Within r2SCAN meta-GGA, Pd at the Rh position in Pt2Rh in I4/mmm (1 of 9 replaced) (remark: doubtful: it includes the strain energy of another functional's geometry) is found to have a ΔE_sub of 0.06 eV.